Simulation summary

We ran DFT (PBE) on the (010) surface of CrAs (Pnma) (5.4 Å film) and found that its average distance from each atom to its closest neighbor is 2.450 Å, its film thickness measured between the outermost atomic centers is 3.681 Å and its minimum interatomic distance is 2.449 Å. We ran DFT-LDA on a (001)-oriented surface of orthorhombic Mo<sub>2</sub>WSi<sub>6</sub> (C222) (13.1 Å thick) and found that its average distance from each atom to its closest neighbor is 2.496 Å, its film thickness measured between the outermost atomic centers is 11.00 Å and its minimum interatomic distance is 2.419 Å. When the (001) surface of rock-salt YBi (Fm-3m) (12.5 Å film) is calculated with DFT (PBEsol), the average distance from each atom to its closest neighbor is 3.078 Å, the film thickness measured between the outermost atomic centers is 9.676 Å and the minimum interatomic distance is 3.031 Å. We ran rev-vdW-DF2 on a nanosheet of monoclinic PdTa<sub>2</sub>S<sub>6</sub> (C2/m) (number of layers: 1) and found that its average distance from each atom to its closest neighbor is 2.410 Å, its out-of-plane distance between the outermost atoms is 3.677 Å, its lattice parameter a is 3.260 Å and its b lattice parameter is 18.17 Å. We ran PBE+D3(BJ) on a nanosheet of rhombohedral BiSbSe<sub>3</sub> (R3m) (2-layer slab) and found that its average distance from each atom to its closest neighbor is 2.862 Å, its out-of-plane distance between the outermost atoms is 16.42 Å and its average spacing between adjacent layers is 9.475 Å. We ran DFT (PBEsol) on a (110) thin film of ZnCdPt<sub>2</sub> (roughly 8 Å in thickness, outermost Cd sites occupied by Li) and found that its average distance from each atom to its closest neighbor is 2.600 Å, its out-of-plane distance between the outermost atoms is 6.420 Å and its distance from a substituted site to the nearest host atom in the film is 2.882 Å. We ran DFT (PBE) on a (11-20)-oriented surface of trigonal InAuTe<sub>2</sub> (P3m1) (6.9 Å thick) and found that its average distance from each atom to its closest neighbor is 2.757 Å, its film thickness measured between the outermost atomic centers is 5.265 Å and its minimum interatomic distance is 2.669 Å. We ran DFT (PBE) on a (11-20) thin film of CrNaSe<sub>2</sub> (roughly 8 angstroms thick, using the ordered phase's crystallographic axes, outermost sodium atoms replaced by silver) and found that its average distance from each atom to its closest neighbor is 2.524 Å, its out-of-plane distance between the outermost atoms is 5.877 Å and its distance from a substituted site to the nearest host atom in the film is 2.635 Å. We ran DFT (PBE) on a (001) thin film of Cu<sub>4</sub>Pt (~13 Å thick ({110} of the parent cubic lattice), outermost Cu replaced by Ag) and found that its average distance from each atom to its closest neighbor is 2.614 Å, its out-of-plane distance between the outermost atoms is 12.39 Å and its distance from a substituted site to the nearest host atom in the film is 2.718 Å. We ran DFT (PBEsol) on the (001) surface of MgCuAs (P4/nmm) (18.7 Å film) and found that its average distance from each atom to its closest neighbor is 2.591 Å, its film thickness measured between the outermost atomic centers is 16.25 Å and its minimum interatomic distance is 2.519 Å. We ran DFT (PBEsol) on a (0001)-oriented surface of phenacite-type Ge<sub>3</sub>N<sub>4</sub> (6.2 Å thick) and found that its average distance from each atom to its closest neighbor is 1.799 Å, its film thickness measured between the outermost atomic centers is 5.309 Å and its minimum interatomic distance is 1.751 Å. When a (110)-oriented surface of tetragonal ZnCdTe<sub>2</sub> (I-42d) (4.4 Å thick) is calculated with DFT (PBEsol), the average distance from each atom to its closest neighbor is 2.606 Å, the film thickness measured between the outermost atomic centers is 2.935 Å and the minimum interatomic distance is 2.553 Å.